DFT results

La2Rh3Au (No. 166)
functional: r2SCAN meta-GGA
wavelength (dip in reflectance): 490 nm
reflectance (dip in reflectance): 51 %